| crystal | space group | functional | remark | energy of formation [eV per atom] |
|---|---|---|---|---|
| Zr2HfO6 | P-3m1 | r²SCAN | - | -3.70 |
| Pb7C | Amm2 | PW91 | - | 0.51 |
| W3HfSe6Te2 | P-6m2 | r²SCAN | doubtful: it includes the strain energy of another functional's geometry | -0.62 |
| Rh3Al4 | Cm | PBEsol | - | -0.75 |
| WReS4 | P-6m2 | LDA | doubtful: it includes the strain energy of another functional's geometry | -0.74 |
| MnRh2Cu2 | P4/mmm | PBE | - | 0.04 |
| W3Re | R-3m | PET-OMat-S (machine-learned potential) | - | 0.05 |
| Mg5S3SeTe | R3m | PBE | - | -1.26 |